Computed values

six-coordinate site of α-AlF3(01-12), ligand transfer F* + AlCl(CH3)2 → Cl* + AlF(CH3)2, which hands Cl to a top Al atom (originally bonded to 6 F; already with 2 Cl in place of as many F), 1.92 nm² surface cell by r2SCAN+rVV10 (remark: the ligand ends on another atom) → zero-point correction to ΔEr, non-interacting reactants to non-interacting products 0.00 eV
wurtzite AlN in P63mc, Ru on Al's site, charge +2, spin 1/2, about Cs symmetry, nucleus: N with 1 Ru at 1.86 Å and 3 Al at 1.96 to 2.01 Å, 1.86 Å from the atom with the most spin by r2SCAN on HSE06 geometries → ¹⁴N nuclear quadrupole coupling constant 1.85 MHz, Voronoi spin population of the atom 0.097 electrons
rhodium aluminide in #221, solute Sb atoms, chemical-potential range limited by precipitation of the pure elements or by vacancies forming spontaneously, without other compounds as competing phases by PBEsol on r2SCAN geometries (remark: the same calculation in r2SCAN missed its lab check; may not be converged with the cell's size; this route is in doubt) → Rh-rich equilibrium activation enthalpy of diffusion via V_Rh, with its most stable site as the zero of energy 9.28 eV, activation energy for Rh-vacancy-mediated diffusion at equilibrium under Al-rich conditions, referenced to the most stable site 3.47 eV
non-crystalline In–Ga–Zn oxide with [In]:[Ga]:[Zn] = 2:3:1, O atom (neighbours Ga at 1.86 Å (which has 4 O), In at 2.05 Å (5 O), Ga at 2.23 Å (5 O)), melt-quench model no. 6, without defects, 1 eV smearing, energy calibration from the experimental ZnO peak position by LAK with a full core hole on r2SCAN geometries (remark: such values missed their lab check; a learned potential made the glass) → leading-edge position of the O K-edge XAS at σ_abs = 0.25 Mb 531.69 eV, O K-edge XAS centroid (528–548 eV) 538.16 eV, location of the 1st of 4 maxima in the O K-edge absorption cross-section 533.9 eV, position of the 2nd of 4 oxygen K-edge absorption peaks 536.2 eV, position of the 3rd of 4 oxygen K-edge X-ray absorption peaks 542.4 eV, O K-edge XAS peak position (4th of 4 peaks) 545.0 eV
oxygen vacancy (V_O) in amorphous indium aluminum zinc oxide with In:Al:Zn = 3:1:2, site average, EF at the conduction-band edge, referenced to ½O2 by HSE06 (relaxed in HSE06) (remark: a learned potential made the glass; not checked against measurements) → formation energy in charge state +2 3.05 eV
amorphous indium gallium oxide with an atomic In:Ga ratio of 1:5, Ga atom (bonded to 4 O at 1.82 to 1.93 Å), pristine, quenched model 5 by DFT-r2SCAN (remark: such values missed their lab check; a learned potential made the glass) → ⁷¹Ga QCC (C_Q) -18.7 MHz, EFG tensor asymmetry 0.19
non-crystalline In–Ga–Zn oxide with [In]:[Ga]:[Zn] = 1:3:6, O atom (bonded to 4 Zn; 3.30 Å from the defect) at an O vacancy (charge 0; the missing O was bonded to 1 Ga and 3 Zn; nearest metals Zn at 1.7 Å, Zn at 1.7 Å, Zn at 1.9 Å, Ga at 2.1 Å and Ga at 3.3 Å) by LAK on r2SCAN geometries (remark: such values missed their lab check; a learned potential made the glass; the sign means little, as η is near 1) → ¹⁷O quadrupole coupling constant (C_Q) -2.37 MHz
short-circuited RuO2(100)/Pca2_1-Hf0.5Zr0.5O2(001)/RuO2(100) heterostructure with each electrode terminated by its O plane, 8 cation planes thick, ordered alloy, rutile RuO2 strained to fit the film, abrupt single-domain model, polarization counted from cubic fluorite, with 1/2 O added for each outermost cation at its top interface, polarized toward the top interface, planes counted from the interface that the polarization points away from by r2SCAN+rVV10 (remark: not checked against measurements) → average atoms-in-molecules (AIM) charge per cation in cation layer 1 2.66 e, average atoms-in-molecules (AIM) charge per cation in cation layer 2 2.67 e, average atoms-in-molecules (AIM) charge per cation in cation layer 3 2.67 e, average atoms-in-molecules (AIM) charge per cation in cation layer 4 2.67 e, average atoms-in-molecules (AIM) charge per cation in cation layer 5 2.67 e, average atoms-in-molecules (AIM) charge per cation in cation layer 6 2.67 e